crystal  symmetry  case  method  remark  result
α-cristobalite SiO2(101) with 4.9 single silanols per nm²  -  reaction Zr-O-H* + GaMe3 → Zr-O-GaMe2* + CH4 (next cycle's ligand exchange; following O-H* + ZrCl4 → O-ZrCl3* + HCl and then O-ZrCl3* + H2O → O-ZrCl2(OH)* + HCl and then O-ZrCl2(OH)* + H2O → O-ZrCl(OH)2* + HCl and then O-ZrCl(OH)2* + H2O → O-Zr(OH)3* + HCl; the grafted Zr is bonded to one O and one OH of the surface), 1.63 nm² cell  r²SCAN+rVV10  this method missed its lab check on barriers  activation barrier (from the adsorbed state) 0.80 eV; transition-state energy (relative to the separated reactants) -0.19 eV; reverse barrier (from the adsorbed products) 1.43 eV; overall barrier (largest rise from any state to a later one, desorption included) 0.80 eV
aqueous cleavage of the Si-O bond of Si(CH₂CH₂CF₃)(OH)₂-OSiH₃ (a cluster model of a low-k film or a silane's monolayer) by water  -  associative reaction in pure water with 3 more waters included explicitly  PBE0-D3(BJ)/SMD//B3LYP-D4  this method missed its lab check; the change with temperature is unreliable  log10 of the Eyring rate per bond in s⁻¹ (80 °C, in pure water) -3.5; log10 of the Eyring rate per bond in s⁻¹ (160 °C, in pure water) -2.4
a-In–Ga–Zn–O with cation ratio In:Ga:Zn = 1:1:2  -  Ga atom (bonded to 4 O; 3.70 Å from the defect) at an O vacancy (charge +2; the missing O was bonded to 2 Ga and 1 Zn; nearest metals Zn at 2.6 Å, Ga at 2.9 Å, Ga at 3.0 Å, Zn at 3.1 Å and Zn at 3.2 Å)  r2SCAN meta-GGA  such values missed their lab check; a learned potential made the glass; includes a lasting rearrangement of the glass; the sign means little, as η is near 1  quadrupole coupling C_Q of ⁷¹Ga -21.5 MHz; field-gradient asymmetry η 0.92
cubic BN (boron nitride)  F4̄3m  native B interstitial (Bᵢ), net spin moment: 0 μB for charge +3, 1 μB for charge +2  HSE06 hybrid DFT  one charge is never the lowest (negative U); one vibration describes it poorly; such barriers missed their lab check, and real ones can be far lower  classical capture barrier from the configuration-coordinate curves (hole capture at charge +2) 0.42 eV
amorphous form of In₂O₃  -  In atom (bonded to 5 O at 2.06 to 2.36 Å), pristine, quenched model 6  r2SCAN meta-GGA  such values missed their lab check, which had only other elements; a learned potential made the glass  quadrupole coupling C_Q of ¹¹⁵In -302 MHz; field-gradient asymmetry η 0.30
tetragonal strontium titanium trioxide  -  Zn incorporated on the Ti sublattice (Zn_Ti), -1 charge state, S = 1/2, symmetry close to C1  PBEsol on HSE06 geometries  this charge is never the stable one; some of the distortion may be the host's own  net spin on all the O atoms 1.01 electrons; net spin on all the Sr atoms -0.01 electrons; net spin on all the Ti atoms -0.04 electrons; net spin on all the Zn atoms 0.04 electrons
monoclinic zirconium(IV) oxide  P2₁/c  Feᵢ diffusion, path: the lowest for long-range travel along one line, charge +3  r2SCAN meta-GGA  a change of spin could lower the barrier; a rival form or path lies close; the supercell may bias an open shell's anisotropy; not checked against measurements  slope of the migration barrier with tensile biaxial strain in the (001) plane 68 meV/%; slope of the migration barrier with tensile strain under uniaxial stress along [100] 36 meV/%
Nb substituting for Ta in amorphous Ir₄₅Ta₅₅  -  mean value over the sites sampled  PBEsol on r²SCAN geometries  not checked against measurements; a learned potential made the glass; only 2 sites gave a value; sites were chosen for an easy hop of the host's atom  binding energy to a neighbouring Ta vacancy (positive if they attract) 0.06 eV; barrier to hop into a neighbouring Ta vacancy 0.38 eV
N diffusion along the Σ3 (110) twist grain boundary in bcc Mo  -  -  r2SCAN meta-GGA  this method missed its lab check  energy of the substitutional N above the most stable state of N there 1.73 eV; energy of the interstitial N above the most stable state of N there 0.00 eV
Cl/Si₀.₅Ge₀.₅(100)-(2×1) with two Cl per dimer, one on each atom  -  surface Ge atom (bonded to 2 Si and Ge, and to Si of the adsorbate; 1.9 Å below the adsorbate-free surface's top heavy atom) beside reacted Si2H6 (split into ClH3Si (with Cl from the slab, with no bond to the surface) and SiH3 (on Ge)), θ = 0.82 nm⁻²  HSE06 ΔSCF on r²SCAN+rVV10 geometries  its lab check passed, but had no case like this; one random arrangement of the alloy; a 3p hole stands in for the 3d one; other products may be lower  core-level Ge 3d5/2 binding energy (from the vacuum level of the adsorbate-free surface, calibrated to one measured line) 34.99 eV; core-level Ge 3d5/2 binding-energy shift (relative to the substrate's own line) -0.12 eV
bare GaN(10-10)  -  ordered monolayer of the amine C12H27N (R-NH2 → RNH2*, R = dodecyl), 4.06 molecules per nm², 2 per cell  r²SCAN+rVV10 on rev-vdW-DF2 geometries  this kind of calculation missed its lab check; such changes were mostly too negative; protons moved, so the layer isn't quite the equation's product  change in work function on coating (the step in the vacuum level, with no band bending) -1.80 eV
ordered Hf₀.₅Zr₀.₅O₂  Pc  Ga–Ti defect pair (Ga_Hf–Ti_Hf), polar orthorhombic phase, Hf and Zr in alternate (001) planes, charge 0, spin 1/2, about C1 symmetry, nucleus: Zr with 7 O at 2.03 to 2.29 Å, 3.53 Å from the atom with the most spin  DD-PBE0 on HSE06 geometries  not checked against measurements; a lower, rearranged state exists  quadrupole coupling eQVzz/h of ⁹¹Zr -28.9 MHz